With DFT-HSE06, we obtain for CsYbSe2 [P63/mmc, no. 194] (remark: doubtful: two programs disagree under PBEsol; 4f levels left out) a calculated band gap E_g of 2.73 eV.
Calculations on Cu3NiSe2S2 [Cmm2, no. 35] with DFT-HSE06 yield a calculated band gap E_g of 0.00 eV.
With DFT-HSE06, we obtain for Co2VSi2 [I4/mmm] a calculated band gap E_g of 0.00 eV.
Calculations on Mn2CoN [P-6m2] with r2SCAN+rVV10 yield a calculated band gap E_g of 0.00 eV.
With DFT (LDA), we obtain for Mg2HfTiN4 [P-1, no. 2] (P2/m order) (remark: doubtful: the cells may differ in a second way, such as a distortion that only some of them made, so their differences needn't come from the stated change) a calculated band gap E_g of 0.54 eV.
With HSE06+D3(BJ), we obtain for C7H5Br2NO2 [P-1, no. 2] (+1.5% uniaxial strain along [001]) a calculated band gap E_g of 3.75 eV.
Calculations on HfZrPtS6 [P3m1, no. 156] with sX-LDA yield a calculated band gap E_g of 0.75 eV.
Calculations on Na2H2Te [C2/c] with sX-LDA yield a calculated band gap E_g of 3.12 eV.
Calculations on C12H11Cl3CoN6 [P-1, no. 2] (at 2 GPa) with r2SCAN+rVV10 yield a calculated band gap E_g of 1.97 eV.
Calculations on Al2B4SbAs5 [Cm, no. 8] with DFT (LDA) yield a calculated band gap E_g of 0.00 eV.
With TASK, we obtain for AgHg2InS4 [Cm, no. 8] a calculated band gap E_g of 0.57 eV.
Calculations on Rb2SrSn2S4 [C2/m] with DFT-HSE06 yield a calculated band gap E_g of 1.35 eV.
Calculations on Pu3Al [P4mm, no. 99] (+1.2% biaxial strain in the (001) plane) with GAM yield a calculated band gap E_g of 0.00 eV.
With TM, we obtain for Fe6CoPt2Ni [P4mm] a calculated band gap E_g of 0.00 eV.
With r2SCAN+D3(BJ), we obtain for TiVPb2S8 [P-3m1, no. 164] a calculated band gap E_g of 0.00 eV.
With DSH, we obtain for Sc2GaAlN4 [I-4, no. 82] (+3% uniaxial strain along [110]) a calculated band gap E_g of 4.62 eV.
Calculations on Ti2PtPdGa2 [P-6m2] with DFT (LDA) yield a calculated band gap E_g of 0.00 eV.
With DFT-HSE06, we obtain for In2PAs [P-6m2] a calculated band gap E_g of 0.00 eV.
With rev-vdW-DF2, we obtain for LiSbS [P21/m] a calculated band gap E_g of 0.00 eV.
Calculations on Si2SO3 [C2, no. 5] (C2 order with 38% unlike pairs) with vdW-DF3-opt1 yield a calculated band gap E_g of 4.45 eV.
Calculations on Pb5S2SeTe2 [I4mm, no. 107] with BLYP yield a calculated band gap E_g of 0.69 eV.
Calculations on Be2Cd3SSe4 [I-4m2] (+1.5% biaxial strain in the (001) plane) with GW (G0W0@PBEsol) yield a calculated band gap E_g of 1.87 eV.
With HSEsol, we obtain for WMo2S2Se4 [P3m1, no. 156] a calculated band gap E_g of 1.19 eV.
With RS-DDH, we obtain for C16H6Cl2N4 [P21/c] a calculated band gap E_g of 2.91 eV.
Calculations on Co5Pb [Cmmm, no. 65] with DFT (LDA) yield a calculated band gap E_g of 0.00 eV.
Calculations on C6H8P8S8 [C2/m, no. 12] (at 3 GPa) with r2SCAN+D3(BJ) yield a calculated band gap E_g of 0.00 eV.
With DFT-PBEsol, we obtain for LaAlRu2O6 [R3, no. 146] (on the lattice of LaScRu2O6) a calculated band gap E_g of 0.00 eV.
With PBEsol+DMFT, we obtain for LuNi5 [P6/mmm, no. 191] (+3% uniaxial strain along [0001]) a calculated band gap E_g of 0.00 eV.
Calculations on BaGd2S3 [C2/m, no. 12] (on the lattice of BaGd2Se3) with DFT-PBEsol yield a calculated band gap E_g of 0.00 eV.
With rVV10, we obtain for γ-PdCl2 [P21/c] a calculated band gap E_g of 0.46 eV.
With DFT-PBEsol, we obtain for In2TiF6 [P-3m1, no. 164] a calculated band gap E_g of 2.57 eV.
Calculations on ZrSeTe [I212121, no. 24] (+1% uniaxial strain along [010]) with GW (G0W0@HSE06) yield a calculated band gap E_g of 2.29 eV.